DFT results

Within GFN1-xTB (tight binding), Si5Ge3 (P-43m) (-0.75% uniaxial strain along [110]) is found to have a V/N of 22.8 Å³ per atom. Within PBE, β-Si3N4 is found to have a ρ_calc of 3.104 g/cm^3, an average nearest-neighbor distance ⟨dNN⟩ of 1.750 Å, an a of 7.686 Å, a cell length c of 2.934 Å and an average Si-site bond length (4 nearest neighbors) of 1.752 Å. When it is measured, the density is 3.19 g/cm³ (β, hexagonal, theoretical density) and a = 7.59, c = 2.92 Å (β, powder, X-ray and electron diffraction).